Simulation summary

Q: What does MACE-MPA-0 (machine-learned potential) give for Bi2GeTe4 [C2/m]?
A: The G_VRH is 14.89 GPa, the E_VRH is 38.82 GPa, the Hill-averaged Poisson ratio is 0.304, the aggregate compressional wave velocity VP is 2.741 km/s, the vt (polycrystal) is 1.455 km/s and the ΘD (elastic) is 149.8 K.